First-principles data

Formula & Symmetry & Method & Heat capacity per unit mass at constant volume and 298 K [J/g·K] \\
\hline
AlAsO4 & I-4, No. 82 & r2SCAN & 0.600 \\
C10H8MnN6O4S2 & P-1, No. 2 & r2SCAN+rVV10 & 0.909 \\
Ba2Cu(PO4)2 & C2/m, No. 12 & r2SCAN & 0.430 \\
ZnCoCr4O8 & F-43m & r2SCAN+U & 0.548 \\
ordered ZnTe0.2Se0.8 & I-4m2, No. 119 & r2SCAN & 0.308 \\
NaZnHP2O7 & P-1, No. 2 & r2SCAN & 0.708 \\
TlIO4 & I41/a, No. 88 & r2SCAN & 0.303 \\
ZnInGaTe2Se2 & P1, No. 1 & r2SCAN+rVV10 & 0.252 \\